DFT results

crystal, symmetry, system, functional, remark, result
HfTaSe2Te2, "Cm, #8", "nanosheet, 3L", DFT (LDA), -, density of states within about 0.2 eV of the Fermi level 0.452 states/eV per atom
Ti2Ni2Ga, "P4/mbm, #127", -, DFT (LDA), -, density of states within about 0.2 eV of the Fermi level 0.636 states/eV per atom
V4AgGaC2, "P-6m2, #187", "(11-20) surface plane, d_slab = 7.2 Å", r²SCAN+D3(BJ)-ATM, -, density of states within about 0.2 eV of the Fermi level 0.733 states/eV per atom
FeCo4, "I4/m, #87", "(110) surface plane, d_slab = 8.8 Å", DFT-r2SCAN, -, density of states within about 0.2 eV of the Fermi level 0.784 states/eV per atom; spin polarisation near the Fermi level -69.06 %; largest spin moment on one atom 2.950 μB
ScZrIn, P63/mmc, "(10-10) surface, 8.6 Å film", DFT-HSE06, "doubtful: the cells may differ in a second way, such as a distortion that only some of them made, so their differences needn't come from the stated change", density of states within about 0.2 eV of the Fermi level 0.776 states/eV per atom
TiVMo2N4, "P-6m2, #187", -, WC, -, density of states within about 0.2 eV of the Fermi level 0.412 states/eV per atom
CdSn3Se4, "P4/mmm, #123", "(110) surface plane, d_slab = 14.7 Å", r²SCAN+SOC, -, density of states within about 0.2 eV of the Fermi level 0.048 states/eV per atom
LaScNi2Si2, "P-3m1, #164", -, DFT-r2SCAN, -, density of states within about 0.2 eV of the Fermi level 0.425 states/eV per atom
Y6In2C, "Fm-3m, #225", "(111) surface plane, d_slab = 11.2 Å", r²SCAN+D3(BJ)-ATM+SOC, -, density of states within about 0.2 eV of the Fermi level 0.646 states/eV per atom
RhAu8, "I4/mmm, #139", -, DFT-r2SCAN, -, density of states within about 0.2 eV of the Fermi level 0.468 states/eV per atom
TiPd7, "I4/mmm, #139", "(100) surface plane, d_slab = 3.9 Å", DFT-HSE06, -, density of states within about 0.2 eV of the Fermi level 0.360 states/eV per atom
ordered InTe0.4Se0.2S0.4, "R-3m, #166", "(11-20) surface plane, d_slab = 6.2 Å", DFT-HSE06, -, density of states within about 0.2 eV of the Fermi level 0.131 states/eV per atom
V5Sb4, I4/m, -, optPBE-vdW, -, density of states within about 0.2 eV of the Fermi level 0.726 states/eV per atom
TaNiAl2, "P4/mmm, #123", "(110) surface plane, d_slab = 10.0 Å", DFT-r2SCAN, -, density of states within about 0.2 eV of the Fermi level 0.445 states/eV per atom
Sc2Ni2Si, "C2/c, #15", -, AM05, -, density of states within about 0.2 eV of the Fermi level 0.685 states/eV per atom
V2NAs, "P63/mmc, #194", "(11-20) surface plane, d_slab = 7.6 Å", DFT-r2SCAN, -, density of states within about 0.2 eV of the Fermi level 0.681 states/eV per atom